First-principles data

According to LDA, W2V2Se3Te5 [P3m1] (ferromagnetically ordered) has an electronic DOS in a window of about ±0.4 eV centered on the Fermi energy of 0.444 states/eV per atom, a degree of spin polarisation around E_F of -17.08 % and a largest on-site spin moment of 0.651 Bohr magnetons. At the LDA level, HfWO4 [Pc] (+0.5% biaxial strain in the (001) plane) shows an electronic DOS in a window of about ±0.4 eV centered on the Fermi energy of 0.324 states/eV per atom, a strain energy of 0.551 meV atom⁻¹ and an average in-plane stress (σ_xx + σ_yy)/2 (tensile > 0) of 1.696 GPa. According to SCAN, RuIr3O8 [R-3] (-2.4% biaxial strain in the (0001) plane, other dimensions held) (remark: doubtful) has an electronic DOS in a window of about ±0.4 eV centered on the Fermi energy of 0.560 states/eV per atom. At the PBEsol level, WRe3S4Te4 [R3m] (remark: doubtful) shows an electronic DOS in a window of about ±0.4 eV centered on the Fermi energy of 0.247 states/eV per atom. At the r2SCAN level, Ti4Si3Ge [C2/m] shows an electronic DOS in a window of about ±0.4 eV centered on the Fermi energy of 0.571 states/eV per atom. According to r2SCAN, RuFe2Pd [P4/mmm] (remark: doubtful) has an electronic DOS in a window of about ±0.4 eV centered on the Fermi energy of 0.693 states/eV per atom and a largest on-site spin moment of 3.408 Bohr magnetons. According to PBE+rVV10L, CoMnSSe [R3m] has an electronic DOS in a window of about ±0.4 eV centered on the Fermi energy of 0.625 states/eV per atom, a degree of spin polarisation around E_F of -13.47 % and a largest on-site spin moment of 3.587 Bohr magnetons. At the PBE level, Sn3Ge2C9 [R3m] shows an electronic DOS in a window of about ±0.4 eV centered on the Fermi energy of 0.118 states/eV per atom.